Simulation summary

Task: estimate the r²SCAN result for orthorhombic In3Au4Si (Pmm2).
Answer: mean Bader charge (Au) -0.73 e, mean Bader charge (In) 0.78 e and mean Bader charge (Si) 0.55 e

Task: estimate the r2SCAN+rVV10 result for monoclinic C4H12I5N (C2/c).
Answer: mean Bader charge (C) 0.23 e, mean Bader charge (H) 0.08 e, mean Bader charge (N) -1.06 e and mean Bader charge (I) -0.16 e

Q: What does r²SCAN give for rhombohedral Fe2CuS4 (R3m)?
A: The mean Bader charge (Cu) is 0.59 e, the mean Bader charge (Fe) is 1.03 e and the mean Bader charge (S) is -0.67 e.

Task: estimate the r²SCAN result for rhombohedral SnGaPd4Sc2 (R-3m).
Answer: mean Bader charge (Sc) 1.63 e, mean Bader charge (Pd) -0.91 e, mean Bader charge (Ga) 0.24 e and mean Bader charge (Sn) 0.13 e

Task: estimate the r²SCAN result for NiAu6 (C2/m).
Answer: mean Bader charge (Ni) 0.43 e and mean Bader charge (Au) -0.07 e

Q: What does r²SCAN give for monoclinic ErCsP4O12 (P21/c)?
A: The mean Bader charge (Cs) is 0.91 e, the mean Bader charge (Er) is 2.38 e, the mean Bader charge (P) is 3.87 e and the mean Bader charge (O) is -1.56 e.

Task: estimate the r²SCAN result for orthorhombic SnSc4SbN (Cmcm).
Answer: mean Bader charge (Sc) 1.50 e, mean Bader charge (Sn) -2.07 e, mean Bader charge (Sb) -1.94 e and mean Bader charge (N) -2.00 e

Q: What does r2SCAN+rVV10 give for triclinic C13H12Cl2O6Zn (P-1)?
A: The mean Bader charge (Zn) is 1.36 e, the mean Bader charge (H) is 0.10 e, the mean Bader charge (C) is 0.41 e, the mean Bader charge (O) is -1.22 e and the mean Bader charge (Cl) is -0.25 e.

Q: What does r²SCAN give for orthorhombic Ga6Hf5 (Cmmm)?
A: The mean Bader charge (Hf) is 1.38 e and the mean Bader charge (Ga) is -1.15 e.

Q: What does r²SCAN give for orthorhombic Sn2AgPd8 (Immm)?
A: The mean Bader charge (Pd) is -0.23 e, the mean Bader charge (Ag) is 0.11 e and the mean Bader charge (Sn) is 0.87 e.

Q: What does r2SCAN+rVV10 give for tetragonal TlNaCl4 (I41/a)?
A: The mean Bader charge (Na) is 0.90 e, the mean Bader charge (Tl) is 1.37 e and the mean Bader charge (Cl) is -0.57 e.

Task: estimate the r²SCAN result for orthorhombic MoTa2Hf (Immm).
Answer: mean Bader charge (Hf) 1.08 e, mean Bader charge (Ta) -0.06 e and mean Bader charge (Mo) -0.96 e